Q: What does transition-state theory on rev-vdW-DF2//r2SCAN+rVV10 give for tricarbonyl(cycloheptatriene)molybdenum adsorbed on a full inhibitor layer of bis(dimethylamino)dimethylsilane (bound by SiMe2(NMe2)2 + H* → SiC4H12N* + C2H7N; 2.1 per nm²), less one molecule per cell, on amorphous SiO2 with 4.1 OH per nm² (1.45 nm² cell) (remark: not checked against measurements; one patch of a glass that a learned potential made; the reference layer relaxed to a lower form; the slab has a lower form; with estimated vibrations)?
A: The Arrhenius activation energy of molecular desorption (250 °C) is 0.61 eV, the log10 of the rate constant of molecular desorption in s⁻¹ (150 °C) is 10.6, the log10 of the rate constant of molecular desorption in s⁻¹ (250 °C) is 12.0 and the log10 of the rate constant of molecular desorption in s⁻¹ (350 °C) is 13.0.

Q: What does r²SCAN give for an In atom (neighbours O at 2.05, 2.15, 2.15, 2.17 and 2.18 Å; nearest metal Ga at 3.07 Å; 3.03 Å from the defect) at an O vacancy holding one H (charge 0; as H on metal; the missing O was bonded to 2 In, 1 Ga and 1 Zn; nearest metals Zn at 2.0 Å, Ga at 2.2 Å, In at 2.6 Å, In at 2.9 Å and Ga at 3.2 Å) in a-InGaZnO4 at a low density of 4.75 g/cm³ (remark: not checked against measurements; a learned potential made the glass; this method's Ga and In couplings were 30 to 70% too small in two measured radicals; the isotropic part lacks core polarization; this form is never the stable one in HSE06)?
A: The isotropic ¹¹⁵In hyperfine coupling is 60.9 MHz, the principal ¹¹⁵In hyperfine value (smallest in size) is 60.1 MHz, the principal ¹¹⁵In hyperfine value (middle in size) is 60.2 MHz and the principal ¹¹⁵In hyperfine value (largest in size) is 62.3 MHz.